DFT results

PET-OMat-S (machine-learned potential) gives NbMoN2 [P-6m2] a bulk modulus B of 317 GPa.
PET-OMat-S (machine-learned potential) gives Hf3WO8 [C222] a bulk modulus B of 184 GPa.
PET-OMat-S (machine-learned potential) gives Pd3NiGe4 [Pm] a bulk modulus B of 122 GPa.
DFT (PBEsol) gives InSb [F-43m] (on the lattice of GaSb) a bulk modulus B of 100 GPa. When unstrained InSb (zincblende, F-43m) is measured, the bulk modulus is 47 GPa.